RuCa2H6 (111) in Fm-3m, #225, t_film = 16.4 Å by HSE -> computed band gap Eg 3.87 eV
Al2InIr3 (110) in P4/mmm, #123, t_film = 10.5 Å by r2SCAN+rVV10 -> computed band gap Eg 0.00 eV